{"formula": "FePtPdNi", "sg": "I-4m2", "xc": "PBEsol+DMFT", "largest lasting moment of a d shell in the paramagnet [μB]": 2.846, "largest instantaneous moment of a d shell [μB]": 2.994}
{"formula": "MoKCs2F6", "sg": "Fm-3m", "xc": "PBEsol+DMFT", "largest lasting moment of a d shell in the paramagnet [μB]": 2.860, "largest instantaneous moment of a d shell [μB]": 2.953}
{"formula": "FeLaSi2", "sg": "R-3m", "case": "(11-20) slab, film 5.9 angstroms in thickness", "xc": "PBEsol+DMFT", "largest lasting moment of a d shell in the paramagnet [μB]": 1.244, "largest instantaneous moment of a d shell [μB]": 2.022, "mass enhancement of the quasiparticles": 2.022}
{"formula": "BaSrCaFeO6", "sg": "F-43m", "case": "neutral H interstitial, 30-atom cell", "xc": "PBEsol+DMFT", "largest lasting moment of a d shell in the paramagnet [μB]": 2.724, "largest instantaneous moment of a d shell [μB]": 3.022}
{"formula": "VNb2TaN4", "sg": "P-6m2", "xc": "PBEsol+DMFT", "largest lasting moment of a d shell in the paramagnet [μB]": 0.087, "largest instantaneous moment of a d shell [μB]": 1.685}
{"formula": "MnHfO4", "sg": "P2/c", "case": "(010) slab, film 10.3 angstroms in thickness", "xc": "PBEsol+DMFT", "remark": "not the ground state", "largest lasting moment of a d shell in the paramagnet [μB]": 2.927, "largest instantaneous moment of a d shell [μB]": 3.122}
{"formula": "Ni4Co", "sg": "I4/m", "case": "(001) slab, film 6.9 angstroms in thickness", "xc": "PBEsol+DMFT", "largest lasting moment of a d shell in the paramagnet [μB]": 1.792, "largest instantaneous moment of a d shell [μB]": 1.925}
{"formula": "AuNb2", "sg": "Fmmm", "xc": "PBEsol+DMFT", "largest lasting moment of a d shell in the paramagnet [μB]": 0.061, "largest instantaneous moment of a d shell [μB]": 1.742, "mass enhancement of the quasiparticles": 1.097}
{"formula": "SrNiO3", "sg": "P63mc", "case": "(10-10) surface, 9.3 Å film", "xc": "PBEsol+DMFT", "largest lasting moment of a d shell in the paramagnet [μB]": 0.042, "largest instantaneous moment of a d shell [μB]": 1.176}
{"formula": "AlPdFeHf", "sg": "I-4m2", "xc": "PBEsol+DMFT", "largest lasting moment of a d shell in the paramagnet [μB]": 0.769, "largest instantaneous moment of a d shell [μB]": 1.809}
{"formula": "Ga4CoRh3", "sg": "P4/mmm", "case": "(110) slab, film 4.2 angstroms in thickness", "xc": "PBEsol+DMFT", "largest lasting moment of a d shell in the paramagnet [μB]": 1.150, "largest instantaneous moment of a d shell [μB]": 1.669, "mass enhancement of the quasiparticles": 2.756}
{"formula": "CuAsO4", "sg": "I41md", "xc": "PBEsol+DMFT", "largest lasting moment of a d shell in the paramagnet [μB]": 0.229, "largest instantaneous moment of a d shell [μB]": 0.997, "mass enhancement of the quasiparticles": 1.557}
{"formula": "Al5AgCoRu3", "sg": "Cm", "case": "ruthenium-site iridium (next to 1 Ag, 7 Al, 2 Co and 4 Ru), sublattice concentration 1/9", "xc": "PBEsol+DMFT", "largest lasting moment of a d shell in the paramagnet [μB]": 1.737, "largest instantaneous moment of a d shell [μB]": 1.936}
{"formula": "Au5Cr3", "sg": "Cmmm", "xc": "PBEsol+DMFT", "remark": "not the ground state", "largest lasting moment of a d shell in the paramagnet [μB]": 4.494, "largest instantaneous moment of a d shell [μB]": 4.556}
{"formula": "NiBr2", "sg": "P21/c", "xc": "PBEsol+DMFT", "largest lasting moment of a d shell in the paramagnet [μB]": 1.831, "largest instantaneous moment of a d shell [μB]": 1.877}
{"formula": "C14 Laves phase Co2Ta", "case": "cobalt-site zirconium (site 1 of 2), sublattice concentration 1/24", "xc": "PBEsol+DMFT", "largest lasting moment of a d shell in the paramagnet [μB]": 0.414, "largest instantaneous moment of a d shell [μB]": 1.518}
{"formula": "B2 ruthenium monoaluminide", "case": "aluminum-site platinum, sublattice concentration 1/16", "xc": "PBEsol+DMFT", "largest lasting moment of a d shell in the paramagnet [μB]": 0.128, "largest instantaneous moment of a d shell [μB]": 1.434}
{"formula": "Pt5Co3Fe2", "sg": "P4/mmm", "case": "(110) slab, film 3.8 angstroms in thickness", "xc": "PBEsol+DMFT", "largest lasting moment of a d shell in the paramagnet [μB]": 2.919, "largest instantaneous moment of a d shell [μB]": 3.053}
{"formula": "Pd5V", "sg": "Cmmm", "xc": "PBEsol+DMFT", "largest lasting moment of a d shell in the paramagnet [μB]": 1.111, "largest instantaneous moment of a d shell [μB]": 2.171, "mass enhancement of the quasiparticles": 1.689}
{"formula": "Pt3MnSb8", "sg": "R-3", "xc": "PBEsol+DMFT", "remark": "not the ground state", "largest lasting moment of a d shell in the paramagnet [μB]": 2.889, "largest instantaneous moment of a d shell [μB]": 3.135}
{"formula": "AuPd2Mn", "sg": "P4/mmm", "xc": "PBEsol+DMFT", "largest lasting moment of a d shell in the paramagnet [μB]": 4.077, "largest instantaneous moment of a d shell [μB]": 4.157}
{"formula": "SnTaS4", "sg": "P21/m", "case": "tantalum-site niobium, sublattice concentration 1/4", "xc": "PBEsol+DMFT", "largest lasting moment of a d shell in the paramagnet [μB]": 0.219, "largest instantaneous moment of a d shell [μB]": 1.688}
{"formula": "Cr2SrP2", "sg": "I4/mmm", "case": "strontium-site zirconium, sublattice concentration 1/5", "xc": "PBEsol+DMFT", "largest lasting moment of a d shell in the paramagnet [μB]": 1.227, "largest instantaneous moment of a d shell [μB]": 2.308}
{"formula": "MnAg2GeS4", "sg": "I-4", "case": "sulfur-site phosphorus, sublattice concentration 1/16", "xc": "PBEsol+DMFT", "largest lasting moment of a d shell in the paramagnet [μB]": 4.748, "largest instantaneous moment of a d shell [μB]": 4.775}